Simulation summary

low-cristobalite SiO₂(101) (single-silanol coverage: 4.9 nm⁻²), band of the O-H stretch of weakly hydrogen-bonded OH bonded to Si (the higher in wavenumber of 2 such; one mode per cell) at the reacting site before the step O-H* + Ir(MeCp)(chd) → O-Ir(chd)* + MeCpH (chd = 1,3-cyclohexadiene), supercell cross-section 1.6 nm² by PBEsol -> mean length of the stretching bonds 0.979 Å
amorphous Si3N4 with 4.3 F and 4.3 NH per nm², band of the N-H stretch of hydrogen-bonded NH bonded to two Si (2 modes per cell), supercell cross-section 1.2 nm² by rev-vdW-DF2 (remark: one small patch, and a learned potential made the glass) -> mean length of the stretching bonds 1.024 Å